Computed values

r²SCAN predicts that NaLi<sub>2</sub> (Fd-3m) has a V/N of 27.1 Å³/atom.
r²SCAN predicts that SrRh<sub>2</sub>Be<sub>4</sub>P<sub>2</sub> (P4/mmm) has a V/N of 14.2 Å³/atom.
r²SCAN predicts that NdZn<sub>2</sub> (Imma) has a calculated density of 7.22 g/cm³, a formation energy with respect to competing phases of -45 meV atom⁻¹ and an electronic DOS g(E<sub>F</sub>) of 0.81 per eV per atom.
r²SCAN predicts that Hf3HgB4 (R-3m) has a formation energy of -0.84 eV atom⁻¹.
r2SCAN+rVV10 gives YZn<sub>3</sub> (Pnma) a plasma frequency maximized over polarization directions of 4.26 eV and a largest minus smallest principal plasma frequency of 1.03 eV.
r2SCAN+rVV10 predicts that RaBiO<sub>2</sub>Br (Cmcm) has a net magnetic moment μ of 0.00 μB per atom.
GGA-PBEsol gives Y<sub>3</sub>PtCd<sub>5</sub> (P-6) a net magnetic moment μ of 0.00 μB per atom.
r2SCAN+rVV10 predicts that PbBrCl<sub>3</sub> (P2<sub>1</sub>/m) has a V/N of 28.3 Å³/atom.
r²SCAN predicts that MgAuGa (P-62m) has a flat-surface solar absorptance of 28 %, a −ε′/ε″ (633 nm) of 0.69, an optical reflectivity at a wavelength of 633 nm of 66 %, a T<sub>vis</sub> (daylight, 10 nm thick film) of 23 %, a difference in %R between polarizations (λ = 633 nm) of 16 points and an ω<sub>p</sub>,mid/ω<sub>p</sub>,max (principal values) of 0.87.
HSE gives Ba<sub>3</sub>Pb<sub>6</sub>As<sub>4</sub>S<sub>15</sub> (R3m) a calculated electronic band gap of 2.41 eV.
r2SCAN, at 300 K with vibrations gives DyPdGa<sub>2</sub> (Cmcm) an equilibrium volume at 300 K (r2SCAN + phonons) of 18.42 Å³/atom.
r²SCAN gives LiAl<sub>7</sub>Si<sub>2</sub>N<sub>10</sub> (P2<sub>1</sub>) a calculated density of 3.22 g/cm³, a formation energy with respect to competing phases of 17 meV atom⁻¹ and a cohesive energy of the solid of 5.72 eV atom⁻¹.
HSE gives Na2LiBN2 (I4/mmm) a calculated electronic band gap of 2.01 eV.
GGA-PBEsol predicts that LaPtCd<sub>2</sub> (Cmcm) has a ρ<sub>el</sub>-ph (T = 300 K, lowest-resistivity direction) of 17.60 uOhm cm, a ratio of the largest to the smallest principal resistivity of 3.04, a Ziman resistivity ρ<sub>e</sub>-ph at T = 77 K of 5.92 uOhm cm, a temperature coefficient of the phonon-limited resistivity at 300 K of 0.34 % per K, a Drude transport lifetime τ<sub>tr</sub> at T = 300 K of 14.5 fs and a DFT-PBEsol intraband plasma frequency of 3.45 eV.
HSE predicts that TlSbSe<sub>2</sub> (R-3m) has a calculated electronic band gap of 0.19 eV. As measured, TlSbSe2 (monoclinic, P21) has a band gap of 0.82 eV (single crystal).
GGA-PBEsol predicts that LiCaLaN<sub>2</sub> (P3m1) has a net magnetic moment μ of 0.00 μB per atom.
r2SCAN+rVV10 gives LiBiI (R-3m) a calculated minimum direct band gap of 0.50 eV.
GGA-PBEsol gives Ba(SCN)<sub>2</sub> (Pnnm) a calculated density of 2.66 g/cm³.
r²SCAN gives Li<sub>5</sub>BaCu<sub>3</sub> (P6/mmm) a formation energy of 0.08 eV atom⁻¹.
GGA-PBEsol gives BiNbS<sub>2</sub> (P6<sub>3</sub>/mmc) a lowest plasma frequency ω<sub>p</sub> along any direction of 1.79 eV, a plasma frequency maximized over polarization directions of 5.97 eV, a Fermi velocity (RMS average) of 10.04 10⁵ m/s, a ρλ product of 21.8 10⁻¹⁶ Ω m², a ρ × λ (best axis) of 15.9 10⁻¹⁶ Ω m² and a resistivity times electron mean free path along the axis where the product is largest of 88.3 10⁻¹⁶ Ω m².
PBEsol+DMFT at 600 K gives ScCr<sub>2</sub>Ga (Fm-3m) (double counting: following, kelvin: 600) a magnetic-ion contribution to the states at the poorer edge of the DMFT gap (0 if there is no gap or a wide band sets it) of 0.0 %.
rev-vdW-DF2 gives NaZn<sub>4</sub>P<sub>3</sub> (R-3m) a V/N of 18.6 Å³/atom.
r2SCAN+rVV10 predicts that KNaSe (P4/nmm) has a calculated density of 2.76 g/cm³, a formation energy with respect to competing phases of 11 meV atom⁻¹ and a cohesive energy of the solid of 2.89 eV atom⁻¹.
r2SCAN+D4 gives W<sub>2</sub>MoTe<sub>2</sub>Se<sub>4</sub> (Amm2) a calculated density of 7.62 g/cm³ and a formation energy with respect to competing phases of 53 meV atom⁻¹.
r2SCAN+rVV10 gives ZnWN<sub>2</sub> (P6<sub>3</sub>/mmc) a net magnetic moment μ of 0.00 μB per atom.
HSE predicts that sp-BeP<sub>2</sub>N<sub>4</sub> has a net magnetic moment μ of 0.00 μB per atom.
GGA-PBEsol gives TiReTc (P-3m1) a calculated density of 12.70 g/cm³ and an electronic DOS g(E<sub>F</sub>) of 0.31 per eV per atom.
r²SCAN gives CsTiO(BO3) (P3) a formation energy of -2.78 eV atom⁻¹.
r2SCAN, of the electrons alone predicts that AgScS<sub>2</sub> (R-3m) has an index of refraction (n) of 2.817 and an optical anisotropy Δn of 0.131.
DD-r2SCANH with spin-orbit coupling gives BaZr(BO<sub>3</sub>)<sub>2</sub> (R-3) a difference between the lowest direct and fundamental band gaps (E<sub>dir</sub> − E<sub>g</sub>) in DD-r2SCANH of 0.00 eV.
r2SCAN+rVV10 predicts that KHgP (P6<sub>3</sub>/mmc) has a calculated density of 5.56 g/cm³, a formation energy with respect to competing phases of 34 meV atom⁻¹, a cohesive energy of the solid of 2.12 eV atom⁻¹ and an electronic DOS g(E<sub>F</sub>) of 0.02 per eV per atom.
GGA-PBEsol gives PtTl (P6/mmm) an intrinsic resistivity at 300 K of 13.1 uOhm cm.